Calculated properties

When one N atom replacing one O atom in amorphous In-Ga-Zn oxide (In:Ga:Zn atomic ratio 1:1:2) (at an O site originally bonded to Zn at 1.97 Å, Zn at 2.07 Å, In at 2.13 Å, In at 2.29 Å) is calculated with HISS (remark: a learned potential made the glass; not checked against measurements, and a related check on crystals missed; a single hole may be bound too weakly; one site in one model), the transition level below conduction band (+1/0) is 1.46 eV, the transition level below conduction band (0/-1) is 1.31 eV, the transition level above valence band (+1/0) is 1.88 eV and the transition level above valence band (0/-1) is 2.03 eV.

When interstitial Au in α-GeTe (R3m) (with the pure elements as reservoirs) is calculated with rev-vdW-DF2 with HSE06 band edges (remark: a lower state may be missing; not checked against measurements), the formation energy with Fermi level in mid gap is 1.49 eV and the most stable charge with Fermi level in mid gap is 1 e.

We ran binary-encounter-Bethe (BEB) theory on Hartree-Fock orbitals with an ωB97M-V threshold on gaseous CHF=CF (name: 1,2-difluorovinyl radical) (remark: not checked against measurements) and found that its total electron-impact ionization cross section at 100 eV is 5.34 Å², its total electron-impact ionization cross section at 200 eV is 4.77 Å², its total electron-impact ionization cross section at 500 eV is 3.08 Å² and its total electron-impact ionization cross section at 1000 eV is 1.94 Å².

We ran scalar-relativistic r²SCAN on the P + Zn system (two neutral atoms in free space) (lowest electronic state found) and found that its energy of the next electron configuration found above the lowest (0.3 Å apart) is 0.85 eV, its energy of the next electron configuration found above the lowest (0.4 Å apart) is 0.59 eV, its energy of the next electron configuration found above the lowest (0.45 Å apart) is 0.20 eV, its energy of the next electron configuration found above the lowest (0.9 Å apart) is 0.66 eV, its energy of the next electron configuration found above the lowest (1 Å apart) is 0.14 eV and its energy of the next electron configuration found above the lowest (1.1 Å apart) is 0.30 eV.

We ran rev-vdW-DF2 on the reaction N(CH3)2* → CH3NCH2* + H* on Al/Ir-terminated IrAl(110) and found that its C-H distance in the transition state (breaking bond) is 1.42 Å, its magnitude of the transition state's imaginary frequency (rigid slab) is 686 cm-1, its net Bader charge on the adsorbate in the transition state is -0.61 e and its zero-point correction to the forward barrier is -0.12 eV.

We ran r²SCAN on an O atom (neighbours Ga at 1.97 Å (which has 4 O), Ga at 2.02 Å (5 O), In at 2.17 Å (6 O), Ga at 2.24 Å (4 O); 2.66 Å from the defect) at an O vacancy (charge +1; the missing O was bonded to 3 Ga; nearest metals Ga at 1.6 Å, Ga at 1.9 Å, Ga at 2.2 Å, In at 3.2 Å and Ga at 3.7 Å) in amorphous indium-gallium oxide (1:2 In:Ga) (remark: not checked against measurements; a learned potential made the glass; this form is never the stable one in HSE06) and found that its isotropic ¹⁷O hyperfine coupling is -115 MHz, its principal ¹⁷O hyperfine value (smallest in size) is -95.0 MHz, its principal ¹⁷O hyperfine value (middle in size) is -96.0 MHz and its principal ¹⁷O hyperfine value (largest in size) is -155 MHz.

When a surface Ir atom (bonded to 9 Ir, and to O of the adsorbate; level with the adsorbate-free surface's top heavy atom; one of 2 alike) beside intact adsorbed Si(OEt)4 on bare Ir(111) surface (coverage 0.98 per nm²) is calculated with RPBE ΔSCF on r²SCAN+rVV10 geometries (remark: its lab check passed, but had no case like this), the core-level Ir 4f7/2 binding energy (from the Fermi level, calibrated to one measured line) is 60.46 eV and the core-level Ir 4f7/2 binding-energy shift (relative to the substrate's own line) is -0.34 eV.

When C on O's site in monoclinic ZrO2 (P21/c) (charge +2, spin 1, on the O site with 3 Zr at a mean 2.09 Å, about C1 symmetry, nucleus: Zr with 6 O at 2.03 to 2.19 Å and 1 C at 2.40 Å, 2.4 Å from the atom with the most spin) is calculated with HSE (remark: this charge is never the stable one; the ground state is unsure), the quadrupole coupling eQVzz/h of ⁹¹Zr is 38.8 MHz, the field-gradient asymmetry η is 0.83, the net spin on the atom (in its Voronoi cell) is 0.085 electrons, the net s spin on the atom (in its PAW sphere) is 0.005 electrons, the net p spin on the atom (in its PAW sphere) is 0.005 electrons and the net d spin on the atom (in its PAW sphere) is 0.048 electrons.

We ran ωB97M-V/SMD//B3LYP-D4 on HF-induced Si-Br cleavage in SiH2(SiH3)-Br (halogen-etched Si cluster model, aqueous) (3 further explicit waters, etchant at 1 mol/L, associative path) (remark: this method missed its lab check) and found that its electronic energy of the reactant complex relative to the separated reactants is -20.9 kJ/mol, its electronic energy of the first transition state relative to the separated reactants (Si-F forms and 2 H transfers) is -19.7 kJ/mol, its electronic energy of the intermediate relative to the separated reactants (adduct) is -58.8 kJ/mol and its electronic energy of the product complex relative to the separated reactants is -75.3 kJ/mol.

When gaseous V(O)Me2 (name: dimethyloxovanadium) is calculated with binary-encounter-Bethe (BEB) theory on Hartree-Fock orbitals with an ωB97M-V threshold (remark: not checked against measurements; Hartree-Fock's electronic state may differ from DFT's), the electron-impact ionization rate coefficient (Maxwellian electrons, kT = 2 eV) is 2.6e-16 m³/s, the electron-impact ionization rate coefficient (Maxwellian electrons, kT = 3 eV) is 2e-15 m³/s, the electron-impact ionization rate coefficient (Maxwellian electrons, kT = 5 eV) is 1.3e-14 m³/s and the electron-impact ionization rate coefficient (Maxwellian electrons, kT = 10 eV) is 7.1e-14 m³/s.

We ran r²SCAN with a full core hole on an O atom (neighbours Ga at 1.91 Å (which has 5 O), In at 2.09 Å (5 O), In at 2.35 Å (6 O), In at 2.40 Å (6 O); 2.88 Å from the defect) at an O vacancy (charge +2; the missing O was bonded to 2 In and 1 Ga; nearest metals In at 2.1 Å, Ga at 2.4 Å, In at 2.8 Å, In at 3.1 Å and In at 3.5 Å) in amorphous indium-gallium oxide (3:1 In:Ga) (1 eV broadening, energy scale calibrated to ZnO's measured peak) (remark: such values missed their lab check; a learned potential made the glass; includes a lasting rearrangement of the glass) and found that its peak energy of the O K-edge absorption (5th of 5 peaks) is 544.9 eV.

We ran a mean-field microkinetic model on rev-vdW-DF2 (worse than guessing on published processes) on thermal ALD of Ni2Si on Ni-terminated δ-Ni2Si(100) (axes b < a < c) from Ni(iPr-amd)2, then Si2Cl6, then H2 (doses: 10 Pa for 2 s then 100 Pa for 10 s then 100 Pa for 10 s, with 5 s purges, iPr-amd: N,N'-diisopropylacetamidinate) (remark: this model missed its lab check; growth from the precursor alone may be false; the model has no sink for the precursor's carbon, so any that stays limits growth; unlimited, CVD-like growth from an endless supply of gas, off the film's composition, with solid C favoured; the precursor alone deposits more if its residues can form a compound) and found that its net Ni growth per cycle (400 °C) is 680 atoms/nm² and its net Si growth per cycle (400 °C) is 2.2 atoms/nm².

When Ti in an interstitial position (Ti_i) in FeSi-type RuSi (P2_13, No. 198) is calculated with HSE (remark: the guest may have taken a host atom's site), the distance from the Ti atom to its nearest neighbour, Si (charge +2) is 2.42 Å.

When Ta(NMe2)5 adsorbed on α-cristobalite SiO2(101) with 4.9 single silanols per nm² (coverage 0.61 per nm², intact) is calculated with HSE06-D3//r²SCAN+rVV10 (remark: the same calculation in r2SCAN+rVV10 missed its lab check; at best metastable, as a reacted form is lower in r2SCAN+rVV10), the adsorption energy (negative if bound) is -0.96 eV.

We ran r²SCAN+rVV10 with HSE06 band edges on a Sc dopant on a B site (Sc_B) in h-BN (in the growth that favours it most, with chemical potentials relative to the elements of -2.06 eV for Sc and -0.35 eV for B) (remark: not converged with the cell's size; not checked against measurements) and found that its formation energy with Fermi level at valence band top (charge 0) is 4.16 eV, its formation energy with Fermi level at valence band top (charge -1) is 9.13 eV, its formation energy with Fermi level at valence band top (charge -2) is 15.00 eV and its formation energy with Fermi level in mid gap is 4.16 eV.

We ran GGA-PBEsol on interstitial H in rock-salt TiN (Fm-3m) (in the lowest form on its migration path) (remark: a rival form or path lies close; not checked against measurements) and found that its isotropic principal value of the elastic dipole (positive if it expands the crystal) is 4.9 eV.